First-principles data

Compound, Case, Method, Remark, Ar reflection angle (from the surface normal) [degrees], Ar scattering angle on reflection (0 = undeflected) [degrees]
MoS2 in the monolayer limit, "one impact of a neutral 50 eV Ar atom, target at 0 K, bombarded at 75° to the normal, line of incidence 1.74 and 1.81 Å from two S atoms in the top surface plane", r2SCAN molecular dynamics, "not checked against measurements; one trajectory, not a mean", 76, 29
amorphous SiO2 with 2.1 OSiMe3 and 2.1 OH groups per nm², "one impact of a neutral 50 eV Ar atom, normal incidence, aim point 0.1 Å from the highest-lying Si, line–atom distances 1.55 Å (H, 1.8 Å above top) and 1.67 Å (H, 1.9 Å above top), 0 K slab", r2SCAN molecular dynamics, "not checked against measurements; one trajectory, not a mean; a learned potential made the glass", 36, 144